Computed values

1. Ba2NCl (R-3m), electrons: r²SCAN with spin–orbit coupling (remark: The undoped crystal's own electrons and holes change the coefficient by 10 μV/K or more up to 10¹⁸ per cm³ at 900 K, and the second set's often at heavier doping and lower temperature too. Those values hang on the gap, and on giving electrons and holes the same relaxation time. r2SCAN usually makes a gap too narrow. HSE06 gives these bands a gap of 1.88 eV) absolute Seebeck coefficient S(T = 600 K) at doping level N = 1e+18 cm⁻³ -621 uV/K, absolute Seebeck coefficient S(T = 600 K) at doping level N = 1e+19 cm⁻³ -423 uV/K, absolute Seebeck coefficient S(T = 600 K) at doping level N = 1e+20 cm⁻³ -231 uV/K, absolute Seebeck coefficient S(T = 600 K) at doping level N = 1e+21 cm⁻³ -79 uV/K
2. Sc<sub>2</sub>O<sub>2</sub>S (P6<sub>3</sub>/mmc, #194): DFT-r2SCAN mean force-constant self-term for Sc 215 N/m, mean force-constant self-term for O 193 N/m, mean force-constant self-term for S 139 N/m
3. CrVMo2O6 (R3), at 300 K: r²SCAN+U median phonon mean free path for heat conduction 91 nm, median v<sub>g</sub> of heat-carrying phonons 3.6 km s⁻¹, median heat-carrier lifetime 23 ps
4. NbNiAs (Pnma, #62), conduction electrons: HSE06 with spin–orbit coupling max. power factor/τ (T = 300 K) 19 ×10¹⁰ W/(m K² s), max. power factor/τ (T = 600 K) 36 ×10¹⁰ W/(m K² s), max. power factor/τ (T = 900 K) 29 ×10¹⁰ W/(m K² s)
5. MgSb<sub>2</sub>Te<sub>4</sub> (R-3m, #166), holes in the valence band: HSE06 with spin–orbit coupling max. power factor/τ (T = 300 K) 6.9 ×10¹⁰ W/(m K² s), max. power factor/τ (T = 600 K) 28 ×10¹⁰ W/(m K² s), max. power factor/τ (T = 900 K) 54 ×10¹⁰ W/(m K² s)
6. SiO2 (Cmc21), electrons: r²SCAN with spin–orbit coupling absolute Seebeck coefficient S(T = 600 K) at doping level N = 1e+18 cm⁻³ -517 uV/K, absolute Seebeck coefficient S(T = 600 K) at doping level N = 1e+19 cm⁻³ -321 uV/K, absolute Seebeck coefficient S(T = 600 K) at doping level N = 1e+20 cm⁻³ -140 uV/K
7. PdSiSeS<sub>2</sub> (C2/m, #12), calculated at 300 K: r²SCAN+rVV10 lattice thermal conductivity κ<sub>L</sub> in the a direction 1.6 W/(m K), b-axis lattice thermal conductivity 38 W/(m K), c-axis lattice thermal conductivity 1.5 W/(m K)
8. Cs<sub>4</sub>Pa<sub>3</sub>O<sub>10</sub> (I4/mmm, #139), calculated at 600 K: DFT-r2SCAN (remark: metallic, and in good metals electrons carry most of the heat; the lattice part leaves out scattering by electrons, so may be too high) lattice thermal conductivity κ<sub>L</sub> in the a direction 2.2 W/(m K), b-axis lattice thermal conductivity 2.2 W/(m K), c-axis lattice thermal conductivity 0.67 W/(m K)
9. Ga<sub>4</sub>SnS<sub>7</sub> (Pc, #7), conduction electrons: r²SCAN with spin–orbit coupling absolute Seebeck coefficient S(T = 600 K) at doping level N = 1e+18 cm⁻³ -536 uV/K, absolute Seebeck coefficient S(T = 600 K) at doping level N = 1e+19 cm⁻³ -340 uV/K, absolute Seebeck coefficient S(T = 600 K) at doping level N = 1e+20 cm⁻³ -171 uV/K, absolute Seebeck coefficient S(T = 600 K) at doping level N = 1e+21 cm⁻³ -69 uV/K
10. CaScPt<sub>2</sub> (P4/mmm, #123): PBEsol with spin–orbit coupling ħω_p,a 6.0 eV, c-axis plasma frequency 6.0 eV
11. CaZn<sub>2</sub>As<sub>2</sub> (P-3m1, #164): DFT-r2SCAN centre wavenumber of the strongest Raman band 70 cm^-1, area % of the strongest Raman peak 50, Raman efficiency dS/dΩ of the most intense line 1300 ×10⁻⁹ per cm per sr, total Raman scattering efficiency 2600 ×10⁻⁹ per cm per sr, ⟨ε<sub>∞</sub>⟩ 10.85
12. HoVO<sub>4</sub> (I4<sub>1</sub>/amd, #141), holes in the valence band: r²SCAN with spin–orbit coupling absolute Seebeck coefficient S(T = 300 K) at doping level N = 1e+18 cm⁻³ 720 uV/K, absolute Seebeck coefficient S(T = 300 K) at doping level N = 1e+19 cm⁻³ 522 uV/K, absolute Seebeck coefficient S(T = 300 K) at doping level N = 1e+20 cm⁻³ 325 uV/K, absolute Seebeck coefficient S(T = 300 K) at doping level N = 1e+21 cm⁻³ 147 uV/K
13. Ba<sub>2</sub>Cu<sub>2</sub>CoO<sub>2</sub>S<sub>2</sub> (I4/mmm, #139): DFT-HSE06 electronic dielectric constant 5.77, index of refraction (n) 2.40, optical birefringence 0.047, below-bandgap Fresnel reflectance 0.170, electronic dipole polarizability 22.8 Å³ per formula unit
14. Bi<sub>2</sub>ScInO<sub>6</sub> (R3, #146): DFT-r2SCAN wavenumber ν̃ of the most intense IR line 222 cm^-1, integrated molar absorption coefficient of the strongest IR band 2456 km/mol, infrared intensity sum 10530 km/mol, highest polar LO phonon frequency 645 cm^-1
15. LuCrO4 (I4122): r²SCAN+U and HSE06 (remark: signs depend on the cell's orientation) piezoelectric stress coefficient e<sub>14</sub> -0.13 C m⁻²
16. Rb<sub>3</sub>MgH<sub>5</sub> (I4/mcm, #140), holes in the valence band: r²SCAN with spin–orbit coupling max. power factor/τ (T = 300 K) 4.3 ×10¹⁰ W/(m K² s), max. power factor/τ (T = 600 K) 10 ×10¹⁰ W/(m K² s), max. power factor/τ (T = 900 K) 14 ×10¹⁰ W/(m K² s)
17. SrAl2Te4 (I422): r²SCAN+rVV10 (remark: without LO-TO splitting) top zone-centre optical mode 353 cm^-1
18. ordered Ba<sub>0.5</sub>Sr<sub>0.5</sub>Te<sub>0.5</sub>Se<sub>0.5</sub> (R3m, #160): r²SCAN and r²SCAN+rVV10 highest polar LO phonon frequency 175 cm^-1
19. Li4Ca2MgSi2N6 (C2/m): DFT-r2SCAN single-axis rms displacement u<sub>rms</sub> (Li, 0 K) 0.080 Å, single-axis rms displacement u<sub>rms</sub> (Ca, 0 K) 0.044 Å, single-axis rms displacement u<sub>rms</sub> (Mg, 0 K) 0.061 Å, single-axis rms displacement u<sub>rms</sub> (Si, 0 K) 0.040 Å, single-axis rms displacement u<sub>rms</sub> (N, 0 K) 0.053 Å
20. AlCrS3 (Cmc21), at 300 K: r²SCAN+rVV10 a-axis κ<sub>ph</sub> within one 100 nm crystallite 20 W/(m K), lattice thermal conductivity κ<sub>L</sub> of an individual 100 nm crystallite along the b axis 0.74 W/(m K), lattice contribution to the thermal conductivity along c within one grain of size 100 nm 12 W/(m K)
21. GdAlO<sub>3</sub> perovskite: DFT-PBEsol static k value 19.9; vs measured: static permittivity = 14.7 (orthorhombic perovskite, ceramic, 298 K, microwave (X-band), sintered up to 97% dense, post-resonator method)
22. Tl<sub>3</sub>TaS<sub>4</sub> (I-43m, #217): r²SCAN+rVV10 nearest-neighbour bond length d(Ta–S) 2.28 Å, nearest-neighbour bond length d(Tl–S) 3.12 Å
23. CsCl-type RuSi (Pm-3m): DFT-r2SCAN (remark: without LO-TO splitting) top zone-centre optical mode 233 cm^-1
24. MgIn<sub>2</sub>Te<sub>4</sub> (I-4, #82): r²SCAN+rVV10 and r²SCAN elastic stiffness C16 0.4 GPa